DFT results

Task: estimate the r²SCAN result for BaRh4Sb2O12 (I4/m).
Answer: calculated band gap 1.4 eV

Q: What does HSE06 give for PbAlTeO<sub>6</sub> (P-31c)?
A: The calculated band gap is 0.0 eV.

Q: What does HSE06 give for KAu(SO4)2 (C2/c)?
A: The calculated band gap is 3.1 eV.

Task: estimate the r²SCAN+rVV10 result for K<sub>3</sub>MnSc<sub>3</sub>Te<sub>8</sub> (R-3m).
Answer: calculated band gap 0.0 eV

Q: What does HSE06 give for Sr<sub>3</sub>La<sub>2</sub>PuTe<sub>6</sub> (C2/m)?
A: The calculated band gap is 0.0 eV.

Task: estimate the HSE06 result for CoCrO4 (Pnma).
Answer: calculated band gap 2.4 eV

Task: estimate the HSE06 result for KCoIO<sub>6</sub> (P312).
Answer: calculated band gap 3.1 eV

Q: What does r²SCAN give for MgTaPd<sub>2</sub> (P4/mmm)?
A: The calculated band gap is 0.0 eV.